crystal, symmetry, method, bulk modulus [GPa]
ordered Sn0.2Si0.3Ge0.5, R3m, GFN1-xTB (tight binding), 68
MgSiAs2, P3m1, PET-OMat-S (machine-learned potential), 49
Mo2WTa, P2/m, DFT (PBEsol), 275
Cd3HgTe2S2, Cm, SevenNet-l3i5 (machine-learned potential), 40
normal spinel SnMg2O4, Fd-3m, rigid-ion Morse (force field), 148
Pb6S3Se2Te, C2/m, PET-MAD-S 1.6 (machine-learned potential), 37
Cd2AsPSe6, R3, rVV10, 30
ZnCd2Te3, C2, DFT (PBEsol), 44